DFT results

According to ωB97M-V//r2SCAN+rVV10, the reaction O-H* + butanal → O-(butanal·H)* on amorphous Al2O3 with 7.2 OH per nm² (1.11 nm² cell) (remark: r2SCAN+rVV10 missed its lab check on barriers; one patch of a glass that a learned potential made; other bonds change too; the slab has a lower form) has a transition-state energy (relative to the separated reactants) of 0.01 eV.
According to optB88-vdW//rev-vdW-DF2, the surface reaction SiOC(CH3)(CHC(CH3)(O))(ads) → acac(ads) + Si(ads) on Co(0001) (acac: acetylacetonate) (remark: not checked against measurements) has a reaction energy (each species adsorbed separately) of 0.11 eV.